Crystal & Case & Theory & Remark & Vertical level above valence band of Al0.25Ga0.75N (charge 0 to -1) [eV] & Relaxation energy after the vertical transition (charge 0 to -1) [eV] & Vertical level above valence band of Al0.25Ga0.75N (charge -1 to 0) [eV] & Relaxation energy after the vertical transition (charge -1 to 0) [eV] & Mass-weighted displacement ΔQ between the charge states (0/-1) [amu^½ Å] \\
\hline
V_Al near the Si3N4/Al0.25Ga0.75N interface on the polar faces of Al0.25Ga0.75N & Al0.25Ga0.75N side of interface 2, the N-face (000-1) of Al0.25Ga0.75N facing Si3N4, 3.9 Å in, 4 N neighbours & hybrid DFT (HSE06) & one site in one model; this method missed its lab check & 2.32 & 0.74 & 0.98 & 0.60 & 1.5 \\